Calculated properties

Task: estimate the DD-PBE0 on HSE06 geometries result for the Mg–H complex (Mg$_{\mathrm{C}}$–H$_{\mathrm{i}}$) in diamond (carbon) (charge +1, spin 1, about C3v symmetry, nucleus: C with 4 C at 1.50 to 1.55 Å, 2.34 Å from the atom with the most spin, mean of 3 alike).
Answer: isotropic HFCC for ¹³C 7.46 MHz, ¹³C anisotropic hyperfine parameter b (A∥ = a + 2b) 1.84 MHz and atomic spin population (Voronoi partitioning) 0.025 electrons